gaseous GaC6H16N in the saturated vapor over solid Ga2(NiPr2)2H4, molecular crystal, space group C2/c, 2 formula units per primitive cell, hypothetical packing copied from the Al analogue
functional: PBE0-D4//rev-vdW-DF2
remark: the same calculation in rev-vdW-DF2 missed its lab check on differences between like compounds; melting and decomposition are ignored; this method overstates metal-organics' vapor pressures, on average over tenfold; a very soft mode may overstate the entropy and pressure
vapor mole fraction yi at P_sat = 1 Torr: 0.0049

gaseous SnC2H6S in the saturated vapor over solid Sn3(Me)6S3, crystalline molecular solid of P43212 symmetry, 4 formula units per primitive unit cell
functional: PBE0-D4//rev-vdW-DF2
remark: the same calculation in rev-vdW-DF2 missed its lab check on differences between like compounds; melting and decomposition are ignored; this method overstates metal-organics' vapor pressures, on average over tenfold
vapor mole fraction yi at P_sat = 1 Torr: 1.2e-16

gaseous AgC17H34O2P in the saturated vapor over solid Ag2(thd)2(PEt3)2, molecular solid, P-1, 2 f.u. per primitive cell
functional: PBE0-D4//rev-vdW-DF2
remark: the same calculation in rev-vdW-DF2 missed its lab check on differences between like compounds; melting and decomposition are ignored; this method overstates metal-organics' vapor pressures, on average over tenfold; a very soft mode may overstate the entropy and pressure
vapor mole fraction yi at P_sat = 1 Torr: 1

gaseous InC13H27O2 in the saturated vapor over solid In2(C5H9O2)2(C4H9)4 (C5H9O2 has SMILES [O-]CC1CCCO1, C4H9 has SMILES [CH2-]C(C)C), 1-formula-unit primitive cell of a hypothetical P-1 molecular crystal, packed as in the analogous Al compound
functional: PBE0-D4//rev-vdW-DF2
remark: the same calculation in rev-vdW-DF2 missed its lab check on differences between like compounds; melting and decomposition are ignored; this method overstates metal-organics' vapor pressures, on average over tenfold
vapor mole fraction yi at P_sat = 1 Torr: 0.00029